melt-quenched amorphous InGaZnO4 (quench rate 270 K/ps), Zn atom (neighbours O at 1.93, 1.94, 2.03 and 2.19 Å; nearest metal Ga at 2.87 Å; 2.46 Å from the defect) at an O vacancy (charge +1; the missing O was bonded to 1 In and 3 Zn; nearest metals In at 1.8 Å, Zn at 2.2 Å, Zn at 2.4 Å, Zn at 2.5 Å and Ga at 3.5 Å)
functional: LAK on r²SCAN geometries
remark: a learned potential made the glass; it may ionize in a larger cell; this form is never the stable one in HSE06
l = 0 component of the spin population in the atom's PAW augmentation sphere: 0.004 electrons
l = 1 projected spin population in the atom's PAW augmentation sphere: 0.006 electrons
d-projected spin population within the atomic PAW sphere: 0.011 electrons